Computed values

r2SCAN predicts that NiAl(310) surface [Pm-3m] (Al site 0.73 Å under the highest surface atom, optimized 1×1 slab, 15.4 Å thick, cut between layers with spacing d = 0.90 Å, Ni + Al termination at both top and bottom) (remark: r2SCAN probably overstates the clean faces' magnetism) has a vertical shift from the bulk lattice site (positive towards the vacuum) of 0.11 angstrom, a magnitude of the lateral shift from the unrelaxed bulk position of 0.09 angstrom, a Bader effective charge Q of 1.59 e and a d_min(Al-Ni) of 2.412 angstrom. HSE06 on r²SCAN geometries predicts that an O atom (bonded to 1 In, 1 Ga and 1 Zn at 1.80 to 2.09 Å) in amorphous InGaZnO4 of low density (5.24 g/cm³) (defect-free, quenched sample 6) (remark: such values missed their lab check; a learned potential made the glass; the sign means little, as η is near 1) has a NQCC C_Q for ¹⁷O of 4.80 MHz. rev-vdW-DF2 gives NO adsorbed on the Al/Co-terminated CoAl(110) surface (remark: this method missed its lab check) a chemisorption or physisorption energy (negative if bound) of -2.72 eV and a formation energy referenced to gas-phase NH3, H2O and H2 of 1.50 eV. rev-vdW-DF2 gives the band of the bend of OH bonded to Si (mixed with the motion of the slab's own bonds; the 2nd highest in wavenumber of 3 such; one mode per cell) at the reacting site before the step Hf-O-H* + ZrCl4 → Hf-O-ZrCl3* + HCl (earlier: HfCl4 binds at O-H and loses Cl as HCl, then H2O replaces the grafted group's Cl with OH, releasing HCl (three times)) on alpha-cristobalite SiO2 (101) surface carrying 4.9 × 10¹⁴ single silanols/cm² (supercell cross-section 1.6 nm²) (remark: such values missed their lab check in r2SCAN+rVV10) a ν̃_harm of 977 cm^-1. r²SCAN+rVV10//rev-vdW-DF2 predicts that the elementary step NH3* → NH2* + H* on CH-covered Ru(0001) with 9.8 preadsorbed CH per nm² (cell cross-section 1.02 nm^2) (remark: the same calculation in rev-vdW-DF2 missed its lab check on clean surfaces' barriers; the barrier may be too high, as the path starts above the reactants' lowest state; any barrier to entering the layer is left out) has a saddle-point energy with respect to the gaseous reactant of 0.10 eV. rev-vdW-DF2 gives the step in which adsorbed CH3C(O)2CHC(C)O and adsorbed O react to give adsorbed CH3C(O)2CC(C)O and adsorbed OH on Mo(110) (remark: this method missed its lab check) an E_act vs. separately adsorbed reactants of 2.10 eV. ωB97X-D3(BJ) gives gaseous GeMe(OMe)3 (name: trimethoxy(methyl)germane) a widest angle at germanium between two Ge–O bonds of 112 deg. PBEsol on HSE06+D3(BJ) geometries gives interstitial H (charge +1; 3.7 Å into the amorphous HfO2 from the interface; nearest its centre are H at 0.0 Å, O at 1.0 Å and O at 1.4 Å) in a stack of amorphous HfO2 film on a monolayer of MoS2 (remark: atoms' shifts narrowly missed their lab check; one small model of the interface) a defect-induced O 1s core-level binding energy shift (initial-state approximation, single atom at 3.3 Å from the defect centre, lower-valued of 2 groups there) of 0.25 eV, an initial-state O 1s BE shift due to the defect for the atom with the higher of 2 distinct values 3.3 Å from its center of 0.34 eV and a mean initial-state O 1s core-electron binding energy shift (ΔCEBE) induced by the defect on 2 atoms lying 3.4 Å from its centre of 0.15 eV. DLPNO-CCSD(T)/CBS//B3LYP-D4 plus ωB97M-V/SMD solvation predicts that SiHF2-H oxidation at the Si-H bond (oxidant: HO2⁻, solvent: water) (stepwise oxidation mechanism, 3 additional explicit waters, etchant concentration 1 mol/L) (remark: this method missed its lab check; the change with temperature is unreliable) has a log10 of the per-bond transition state theory rate in s⁻¹ at 80 °C in 1 M etchant of 0.5. harmonic transition-state theory on rev-vdW-DF2 gives CH3C(O)O* → CH2C(O)O* + H* on Ir(111) (remark: this method missed its lab check on barriers) a log10 of the rate constant of the forward reaction in s⁻¹ at 200 °C of -0.1, a log10 of the rate constant of the forward reaction in s⁻¹ at 300 °C of 2.1, a log10 of the rate constant of the forward reaction in s⁻¹ at 400 °C of 3.6 and a log10 of the site-normalized backward rate constant in s⁻¹ at unit coverages, 300 °C of 5.6. rev-vdW-DF2 gives HN(CH3)2 adsorbed on Hf/N-terminated HfN(100) (remark: the program warned about an electronic state) a nearest-neighbour N_ads–Hf_surf distance of 2.43 angstrom and an intra-adsorbate C–N bond length of 1.48 angstrom. r²SCAN+rVV10 predicts that a free-standing (011) film of 16 cation layers cut from monoclinic (P21/c) ZrO2 (bare) (remark: not checked against measurements) has an avg. bond length (cation layer no. 1 from the surface, top/bottom avg.) of 2.078 angstrom, an avg. bond length (cation layer no. 2 from the surface, top/bottom avg.) of 2.138 angstrom, an avg. bond length (cation layer no. 3 from the surface, top/bottom avg.) of 2.141 angstrom, an avg. bond length (cation layer no. 4 from the surface, top/bottom avg.) of 2.145 angstrom, an avg. bond length (cation layer no. 5 from the surface, top/bottom avg.) of 2.143 angstrom and an avg. bond length (cation layer no. 6 from the surface, top/bottom avg.) of 2.143 angstrom. r2SCAN gives t-phase HfO2 (space group P42/nmc) with 6.25 cation% La and 6.25 cation% Nb (unstressed, disorder represented by a single Hf28La2Nb2O64 quasirandom cell) (remark: not checked against measurements; the tetragonal cell is distorted, and is tetragonal only on average) a shortest edge length of the pseudo-cubic unit cell of 5.101 angstrom, an intermediate axis length of the pseudocubic unit cell of 5.120 angstrom and a long-axis lattice parameter of the pseudocubic cell of 5.227 angstrom. r²SCAN on r²SCAN+rVV10 geometries gives a surface F atom (bonded to Si of the adsorbate; 0.3 Å above the adsorbate-free surface's top heavy atom) beside reacted SiHCl3 (split into Cl2FHSi (with F from the slab, with no bond to the surface) and Cl (on Si)) on F–Si(100)(2×1) with one Si–F bond per dimer atom (at a coverage of 0.85/nm²) (remark: other products may be lower) an initial-state Bader charge of F (no core hole) of -0.85 e and a final-state partial charge on F from Bader analysis, including the charge of the core hole of -0.04 e. transition-state theory on r²SCAN+rVV10 gives the reaction ZrCp(NMe2)3 → C11H22N3Zr* + H* (by C-H scission; ZrCp(NMe2)3 = (cyclopentadienyl)tris(dimethylamido)zirconium) at a full inhibitor layer of aniline (bound by aniline → C6H6N* + ½ H2; 2.0 per nm²) on bare W(110) (1.48 nm² cell, gas at 10 Pa) (remark: not checked against measurements; with estimated vibrations) a log k_b (base 10, backward reaction, s⁻¹) at 250 °C of 5.7 and a log10 of the probability of reaction per gas-surface collision at 250 °C of -5.0. r²SCAN-D4//PBE0-D3(BJ) predicts that the gas-phase reaction InCl2(OtBu) → InCl(OtBu) + Cl (remark: not checked against measurements) has a ΔH_diss(298 K) of the bond of 355.1 kJ mol⁻¹.